Calculated properties

Within rev-vdW-DF2, the reaction Rh(EtCp)(cod)* → Rh(cyclo[C(CHCH3)CHCHCHCH])(cod)* + H* on Rh(211) precovered with 1.1 (EtCp) per nm² (1.78 nm² cell, cod: 1,5-cyclooctadiene) (remark: this method missed its lab check on clean surfaces' barriers; an adsorbate's ring lies on the surface, and has nearly left its metal) is found to have a reaction barrier measured from the adsorbed reactant of 0.67 eV.
Ni(CH$_2$CHCH$_2$)$_2$* → Ni(CH$_2$CHCH$_2$)* + CH$_2$CHCH$_2$* on Al/Ni-terminated NiAl(110) with 22.4 Ni/nm² preadsorbed (slab area 0.94 × 10⁻¹⁴ cm² per cell) was studied in RPBE//rev-vdW-DF2 (remark: the surface itself rearranges; the layer rearranges into a higher form than its reference, and a lower one may exist; an adsorbed state may be short-lived; the barrier may be too high, as the path starts above the reactants' lowest state; the saddle has no imaginary mode on a rigid slab; the saddle is mainly another motion than the bond's breaking), where its reaction barrier measured from the adsorbed reactant equals 0.52 eV.